DFT results

Formula; Space group; System; Method; Result
hexagonal AgC2Hf4S; P-6m2, No. 187; -; DFT-r2SCAN; density of states within about 0.2 eV of the Fermi level 0.485 states/eV per atom
orthorhombic GeYZn2; Amm2, No. 38; -; r2SCAN+SOC; density of states within about 0.2 eV of the Fermi level 0.326 states/eV per atom
tetragonal As2CuSn; I-42d, No. 122; -; revTPSS; density of states within about 0.2 eV of the Fermi level 0.504 states/eV per atom
cubic CuRu2Ta; Fm-3m, No. 225; -; BEEF-vdW; "density of states within about 0.2 eV of the Fermi level 1.327 states/eV per atom; mean Fermi velocity 2.787 10⁵ m/s; shear modulus (Hill average) 75.55 GPa; Young's modulus (Hill average) 203.6 GPa; elastic constant C11 273.9 GPa; elastic constant C12 196.1 GPa"
trigonal Ge3SSe5; P3m1, No. 156; -; r2SCAN+rVV10; "density of states within about 0.2 eV of the Fermi level 0.128 states/eV per atom; shear modulus (Hill average) 21.36 GPa; Young's modulus (Hill average) 53.88 GPa; elastic constant C11 131.0 GPa; elastic constant C12 44.54 GPa; elastic constant C13 12.48 GPa"
WSeTe; P-3m1; -; DFT-PBEsol; density of states within about 0.2 eV of the Fermi level 0.418 states/eV per atom
orthorhombic C4Ta2VW; Pmm2, No. 25; -; optB88-vdW; density of states within about 0.2 eV of the Fermi level 0.771 states/eV per atom
tetragonal AgCu2Ir; P4/mmm, No. 123; at a pressure of 10 GPa; HISS; "density of states within about 0.2 eV of the Fermi level 0.533 states/eV per atom; mean Fermi velocity 5.568 10⁵ m/s"